Task: estimate the DLPNO-CCSD(T)/CBS//B3LYP-D4 plus ωB97M-V/SMD solvation with no outer waters result for the substitution step from [As(OH)$_3$] + C$_2$H$_4$O$_2$ to [As(C$_2$H$_3$O$_2$)(OH)$_2$] + H$_2$O in water (ligand, in any protonation state: acetate) (remark: not checked against measurements, and ωB97M-V/SMD's mean absolute error on binding constants is 8.1 log units).
Answer: common logarithm of the reaction equilibrium constant at 25 °C -2.8

Q: What does DFT (r2SCAN) give for the polar Pca2₁ phase of ZrO$_2$ with 6.25 cat.% Ge (biaxially strained (-2%) (001) film, one Zr$_{30}$Ge$_2$O$_{64}$ special quasi-random supercell, monodomain state, direction 1 the long axis and direction 3 the polar axis, with P measured from fluorite) (remark: not checked against measurements)?
A: The d$_{33}$,eff of a clamped film along the film normal is -2.75 pm/V.

Task: estimate the hybrid DFT (HSE06) result for Na and Y co-doped wurtzite ZnO (4.17% and 4.17% of cation sites, respectively) (zero stress, one Zn$_{44}$Na$_2$Y$_2$O$_{48}$ special quasirandom structure (SQS)) (remark: not checked against measurements).
Answer: a 3.289 Å and c-axis lattice parameter 5.230 Å

Q: What does DFT (r2SCAN) give for an O atom (bonded to 1 In, 1 Ga and 1 Zn; 3.17 Å from the defect) at an O vacancy (charge +2; the missing O was bonded to 2 In and 2 Zn; nearest metals Zn at 2.2 Å, Zn at 2.4 Å, In at 2.5 Å, In at 2.7 Å and Ga at 2.9 Å) in amorphous indium gallium zinc oxide with an atomic ratio of In:Ga:Zn = 2:1:1 (remark: such values missed their lab check; a learned potential made the glass; includes a lasting rearrangement of the glass)?
A: The ¹⁷O quadrupolar coupling constant C_Q is 5.95 MHz and the quadrupolar asymmetry is 0.58.